Calculated properties

With r2SCAN, we obtain for ordered Ba₂SiSe₃.₅S₀.₅ (Pm, monoclinic) a hole mass (harmonic mean over directions) of 0.581 m_e, a highest zone-centre vibration of the computed cell of 504.2 cm⁻¹ and an energy of mixing from Ba2SiSe4 and Ba2SiS4 in the P21/m structure of 4.600 meV/atom.

Calculations on the cobalt nickel silicide Co₃NiSi₂ (P4̄m2, tetragonal) with HSE06 yield a volume of 11.7 Å³/atom.

With PBEsol+U, we obtain for Mg3Zn2O5 (C2/m) a computed band gap of 3.16 eV.

With r2SCAN, we obtain for the zinc gallium selenide Zn₃Ga₂Se₆ (R3, rhombohedral) a static dielectric constant of 9.7.

Calculations on intermetallic LaNi₂Mg (R3̄m, rhombohedral) with r2SCAN yield a formation energy of -0.18 eV/atom.

With optB88-vdW, we obtain for Zr6PdSi2 (P-62m) a density of states within about 0.2 eV of the Fermi level of 1.042 states/eV per atom.

With HSE06, we obtain for ordered Mg₀.₅Zn₀.₅KF₃ (Fm3̄m, cubic) (fixed MgZnTl₂F₆ cell) a computed band gap of 7.74 eV.

Calculations on the barium magnesium sulfide BaMgS₂ (Cmcm, orthorhombic) with r2SCAN (remark: without LO-TO splitting) yield a highest zone-center phonon frequency of 411 cm-1.